DFT results

When chromium interstitial at the extrinsic Frank partial in Si [Fd-3m, #227] (Burgers vector 1/3⟨111⟩, line along ⟨110⟩, fault plane (111), core structure: 5/7 ring, with every atom fourfold, one defect per 15.4 Å of line) is calculated with r²SCAN (remark: this method missed its lab check), the defect–dislocation interaction energy at defect charge q = +1, with attraction counted as positive is 0.38 eV and the defect–dislocation interaction energy at defect charge q = 0, with attraction counted as positive is 0.92 eV.